Computed values

TM run on niobium selenide (Nb5Se4) in I4/m finished: density of states within about 0.4 eV of the Fermi energy = 0.548 states/eV per atom
DFT (PBEsol) run on TaNb3W5 in Imm2 finished: ΔH_f = -0.1 eV per atom
rVV10 run on zirconium vanadium selenide (ZrVSe4) in P2/m finished: ΔH_f = -0.9 eV per atom
PET-OMat-S (machine-learned potential) run on Co2Ni in I4/mmm finished: Hill-averaged shear modulus G_H = 95.39 GPa, modulus of elasticity (Hill average) = 241.9 GPa, elastic stiffness constant C11 = 336.8 GPa, elastic stiffness constant C12 = 53.62 GPa, elastic stiffness constant C13 = 134.9 GPa, elastic stiffness constant C33 = 245.1 GPa